Calculated properties

Task: estimate the DFT (PBEsol) result for the (100) surface plane of TiTe (space group No. 62) (d_slab = 10.1 Å).
Answer: surface energy σ 1.58 J m⁻²

Q: What does DFT (PBEsol) give for the (001) surface plane of Ca2Ag3In2 (space group No. 12) (d_slab = 19.6 Å)?
A: The surface energy σ is 0.99 J m⁻².